* Nb3 Si1 (I-4): r²SCAN bulk modulus 185 GPa
* Pb3 Sn1 (Pm-3m): r2SCAN+rVV10 bulk modulus 48 GPa